Simulation summary

## O_C with additional H in the near-interface region of SiO2/4H-SiC(11-20), 2.5 Å into the 4H-SiC from interface 1
DFT (r2SCAN) results
remark: one site in one model; this method missed its lab check
C–H separation at charge state +1: 1.087 Å
harmonic ν(C-H) at charge state +1: 3126 cm-1
C-H stretch wavenumber with anharmonic correction, charge +1: 3020 cm-1
harmonic C–D stretching frequency, charge state +1: 2295 cm-1
anharmonic C–D stretching-mode wavenumber (q = +1): 2237 cm-1